Simulation summary

## gas-phase reaction ZnClI → ZnI + Cl
ωB97M-V//PBE0-D3(BJ) in PySCF results
BDE at 298 K: 420.6 kJ mol⁻¹

## InGaZnO4 (R3m) with Sb on 11.1% of the Zn sites (1.4×10²¹ cm⁻³), crystal with Ga and Zn in separate layers, periodic array of neutral dopants, at the undoped r2SCAN lattice, no spin-orbit coupling
LAK on r2SCAN geometries results
remark: not checked against measurements
Fermi energy measured from the bottom of the conduction band for rigid filling of the undoped host bands with as many electrons: 1.309 eV
D(EF) for rigid bands of the pure host at matched electron density: 2.1e+21 per eV per cm³

## reaction Si2H6* → 2 SiH3* on Si-terminated CoSi2(111) precovered with 3.6 CO per nm², cell cross-section 1.12 nm^2
harmonic transition-state theory on optB88-vdW//rev-vdW-DF2 results
remark: the same calculation in rev-vdW-DF2 missed its lab check on clean surfaces' barriers
200 °C forward rate constant, log10(k/s⁻¹): -2.1
300 °C forward rate constant, log10(k/s⁻¹): 0.2
400 °C forward rate constant, log10(k/s⁻¹): 1.9
lg(k_rev/s⁻¹) at 300 °C, site-normalised, unit coverages: -4.1
log10 of the reactive sticking probability at 300 °C, assuming no blocking by the layer: -10.9

## 3-layer stack of GaSe in AbbA BaaB AbbA stacking, stacking listed bottom to top, anions in uppercase
HSE06-D3(BJ) on r2SCAN+rVV10 geometries results
remark: not checked against measurements
electrostatic potential jump from the vacuum below to the vacuum above: 0.0 mV
out-of-plane 2D polarisation (positive upwards): 0.000 pC/m